compound & symmetry & method & crystallographic density D$_x$ [g/cm3] & formation energy with respect to competing phases [meV/atom] & crystal binding energy relative to isolated atoms [eV/atom] & DOS(E$_F$) [per eV per atom] \\
\hline
Y$_2$RhAs & Cmcm, #63 & GGA-PBE & 6.34 & 113 & 5.36 & 0.21 \\